First-principles data

| Compound | System | Functional | Remark | Result |
|---|---|---|---|---|
| tBuOH adsorbed on bare NiSi(010), in the setting Pnma, whose b is the shortest axis | associative (non-dissociative) adsorption at 0.89 nm⁻² | r2SCAN+rVV10 | the thin slab distorts; the surface is metastable, as it has a lower form | adsorbate charge state from Bader charge analysis (net charge, electron gain negative) -0.15 e; work function change upon adsorption -1.13 eV |
| a-InGaZnO4 (6.9 OH/nm²) | surface Ga atom (bonded to 5 O; 4.4 Å below the adsorbate-free surface's top heavy atom) beside intact adsorbed SiHCl3, adsorption density 0.86 nm⁻² | r2SCAN on r2SCAN+rVV10 geometries | one small patch, and a learned potential made the glass; the surface is metastable, as it has a lower form; at best metastable, as a reacted form is lower; a bond of the surface opens | Q_Bader of Ga (ground state) 1.92 e; atoms-in-molecules (AIM) charge on Ga with the core vacancy present and its charge counted 2.31 e |
| gaseous methoxo(methyl)bis(methylcyclopentadienyl)hafnium (Hf(MeCp)2Me(OMe)) | C atom (bonded to 3 H and O), gas phase, single molecule | HSE06 ΔSCF on r2SCAN+rVV10 geometries | its lab check passed, but lacked some of these elements | C 1s XPS binding energy on the vacuum scale with single-line experimental calibration 291.71 eV; ΔBE(C 1s) vs. gas-phase CH4 (reference C bonded to 4 H) 0.87 eV |
| MoBr4(ads) on hex. MoSi2(10-11) (Si-term.) | - | detailed balance with unit sticking on optB88-vdW//rev-vdW-DF2 | the same calculation in rev-vdW-DF2 missed its lab check on binding energies; the surface itself rearranges | desorption rate constant at 200 °C, log10(k/s⁻¹) -13.6; desorption rate constant at 300 °C, log10(k/s⁻¹) -8.0; desorption rate constant at 400 °C, log10(k/s⁻¹) -4.1 |